Computed values

According to r2SCAN+rVV10, SiF4 on trimethylsilylated α-cristobalite SiO2(101) (2.4 OSiMe3 and 2.4 OH per nm²) (associative (non-dissociative) adsorption at 0.61 nm⁻²) (remark: one of several forms of this termination; at best metastable, as a reacted form is lower in r2SCAN+rVV10) has a shortest H···F hydrogen-bond distance (surface O-H donor) of 2.13 Å and a largest change in Si-F bond length on adsorption of 0.006 Å.
At the r2SCAN+rVV10 level, PhSH adsorbed on amorphous Si3N4 with 4.3 NH2 and 4.3 NH per nm² (associative (non-dissociative) adsorption at 0.86 nm⁻²) (remark: one small patch, and a learned potential made the glass; the surface is metastable, as it has a lower form) shows a minimum H-bond length, adsorbate S-H···N (H···acceptor distance) of 1.77 Å, a largest change in S-H bond length on adsorption of 0.070 Å and a largest change in S-C bond length on adsorption of 0.011 Å.
At the r2SCAN+rVV10 level, aniline adsorbed on amorphous Si2N2O with 1.7 NH2, 3.4 OH and 3.4 NH per nm² (associative (non-dissociative) adsorption at 0.85 nm⁻²) (remark: one small patch, and a learned potential made the glass; the surface is metastable, as it has a lower form) shows a shortest H···N hydrogen-bond distance (surface O-H donor) of 1.60 Å, a largest change in C-N bond length on adsorption of 0.019 Å and a largest change in N-H bond length on adsorption of 0.012 Å.
At the r2SCAN+rVV10 level, aniline adsorbed on TiN(111), with a full layer of O in the places of the next N, and H on one O in three (associative (non-dissociative) adsorption at 1.08 nm⁻²) (remark: an idealized termination) shows a shortest H···N hydrogen-bond distance (surface O-H donor) of 1.73 Å and a largest change in C-N bond length on adsorption of 0.023 Å.
At the r2SCAN+rVV10 level, HfCp(NMe2)3 adsorbed on hydroxylated monoclinic HfO2(-111), with 2.3 terminal OH, 2.3 bridging OH and 2.3 H2O per nm² (associative (non-dissociative) adsorption at 0.76 nm⁻²) shows a shortest H···N hydrogen-bond distance (surface O-H donor) of 1.76 Å, a largest change in Hf-C bond length on adsorption of -0.044 Å, a largest change in Hf-N bond length on adsorption of 0.044 Å and a largest change in C-N bond length on adsorption of 0.017 Å.
According to r2SCAN+rVV10, CO2 adsorbed on hydroxylated α-Al2O3(0001), with 15.3 bridging OH per nm² (coverage 0.73 per nm², intact) has a shortest O-H···O hydrogen bond length, from surface H to acceptor O of 2.23 Å and a largest change in C-O bond length on adsorption of 0.003 Å.
At the r2SCAN+rVV10 level, Si(OEt)4 adsorbed on Si(100)-(2×1), with one OH and one H on each dimer, and every OH on the same side of the row (coverage 0.85 per nm², intact) shows a shortest O-H···O hydrogen bond length, from surface H to acceptor O of 1.75 Å, a largest change in C-O bond length on adsorption of 0.021 Å and a largest change in Si-O bond length on adsorption of 0.010 Å.